Within DFT-LDA, Mo5Pt4Mn [No. 123] (remark: doubtful) is found to have an average DOS within approximately ±0.2 eV of the Fermi level of 0.861 states/eV per atom.
Within r2SCAN+D3(BJ), AsSbSeTe2 [No. 160] is found to have a density of 6.212 g/cm³, a mean distance to the closest neighbouring atom of 2.869 Å, an a of 4.075 Å, a c of 59.19 Å and a mean distance d_avg of the 6 nearest atoms from the As site of 2.838 Å.
Ru5Co2Ni [No. 166] was studied in DFT (PBEsol), where its mean atomic volume equals 12.5 A^3/atom.
Within LMBJ, ZnCdTe2 [P-4m2] is found to have an orientationally averaged effective hole mass (harmonic average) of 0.330 m0.